* tetragonal Hf₀.₅Zr₀.₅O₂:Gd,Ta (P42/nmc, 3.12% Gd and 3.12% Ta relative to all cations), zero external stress, random alloy modelled by one Hf₁₅Zr₁₅GdTaO₆₄ SQS: DFT-LDA (remark: not checked against measurements) pseudocubic short-axis length 5.023 Å, middle pseudocubic lattice parameter 5.028 Å, longest pseudocubic lattice parameter 5.116 Å
* monoclinic (P21/c) ZrO2 with Ba on 3.12% of the cation sites and compensating vacancies on 1.56% of the O sites, clamped to the polar phase's (001) plane at -2% biaxial strain, in its own lowest orientation, one quasi-random Zr31BaO63 cell: DFT-LDA (remark: not checked against measurements) pseudocubic short-axis length 4.917 Å, middle pseudocubic lattice parameter 5.127 Å, longest pseudocubic lattice parameter 5.323 Å
* monoclinic (P21/c) HfO2 with Ti on 25% of the cation sites, stress-free, one quasi-random Hf24Ti8O64 cell: r²SCAN (remark: not checked against measurements) pseudocubic short-axis length 5.041 Å, middle pseudocubic lattice parameter 5.109 Å, longest pseudocubic lattice parameter 5.257 Å
* tetragonal (P42/nmc) HfO2 with Ta on 3.12% of the cation sites and N on 1.56% of the anion sites, stress-free, one quasi-random Hf31TaO63N cell: DFT-LDA (remark: not checked against measurements; the tetragonal cell is distorted, and is tetragonal only on average) pseudocubic short-axis length 5.009 Å, middle pseudocubic lattice parameter 5.045 Å, longest pseudocubic lattice parameter 5.111 Å
* Ge-doped antipolar orthorhombic Pbca ZrO₂ with 9.38% of the cation sites occupied by Ge, zero external stress, random alloy modelled by one Zr₂₉Ge₃O₆₄ SQS: r2SCAN+rVV10 (remark: not checked against measurements) pseudocubic short-axis length 5.011 Å, middle pseudocubic lattice parameter 5.072 Å, longest pseudocubic lattice parameter 5.225 Å
* tetragonal (P42/nmc) ZrO₂ doped with 25 at.% Sn (cation basis), zero external stress, random alloy modelled by one Zr₂₄Sn₈O₆₄ SQS: r²SCAN (remark: not checked against measurements; the tetragonal cell is distorted, and is tetragonal only on average) pseudocubic short-axis length 5.081 Å, middle pseudocubic lattice parameter 5.111 Å, longest pseudocubic lattice parameter 5.327 Å
* Y-doped tetragonal (P42/nmc) ZrO₂ with Y on 6.25% of cation sites and compensating vacancies on 1.56% of O sites, film constrained in plane to the (001) net of the polar phase, biaxially strained by +1%, own lowest-energy orientation, alloy modeled by one Zr₃₀Y₂O₆₃ SQS: r²SCAN (remark: not checked against measurements; the tetragonal cell has distorted in this method) pseudocubic short-axis length 5.132 Å, middle pseudocubic lattice parameter 5.138 Å, longest pseudocubic lattice parameter 5.349 Å
* tetragonal ZrO₂:La,Nb (P42/nmc, 6.25% La and 6.25% Nb relative to all cations), film constrained in plane to the (001) net of the polar phase, biaxially strained by -2%, own lowest-energy orientation, alloy modeled by one Zr₂₈La₂Nb₂O₆₄ SQS: GGA-PBEsol (remark: not checked against measurements) pseudocubic short-axis length 4.985 Å, middle pseudocubic lattice parameter 5.172 Å, longest pseudocubic lattice parameter 5.209 Å